Compound; Space group; Theory; C_abs/V of a small sphere in water (400–700 nm) [μm²/μm³]; C_abs/V of a small sphere in water (700–1350 nm) [μm²/μm³]
Sc3Ir2Ag; P4/mmm; r²SCAN; 22; 5.0
Ba3Ge2Si2; C2/m; r²SCAN; 17; 9.2
Ge3Ir4La2Nb; P-4m2; r²SCAN; 10; 5.6
Mg7Ga3; C2/m; r²SCAN; 7.2; 2.4
CaLaMg2Sn2; P-3m1; r²SCAN; 14; 5.8
GaPdPt2; Fmmm; r²SCAN; 13; 4.3
CPt2Ta4; Fd-3m; r²SCAN; 13; 4.9
Ta5W; C2/m; r²SCAN; 15; 5.5
Au2CuPt; R3m; r²SCAN; 22; 3.6
AsSeU; P4/nmm; r²SCAN; 18; 5.3
Ca6CuN; C2/m; r2SCAN+rVV10; 52; 11
AuHf3Pt2Zn3; P-62m; r²SCAN; 13; 5.6
Sc12MoC7; R-3; r²SCAN; 20; 7.0
CoMgSi; P4/nmm; r²SCAN; 20; 7.0
Ca3ScZn4; P4/mmm; r²SCAN; 28; 7.3
Au4Sc3Sn4; Immm; r²SCAN; 12; 4.0